Computed values

| compound | space group | theory | energy of mixing from CdTe and CdSe in the P63mc structure [meV/atom] |
|---|---|---|---|
| ordered CdTe0.75Se0.25 | P63mc, no. 186 | GGA-PBE | 6.554 |
| ordered CdTe0.375Se0.625 | Cm, no. 8 | PET-MAD-S 1.6+D3(BJ) (machine-learned potential) | 10.93 |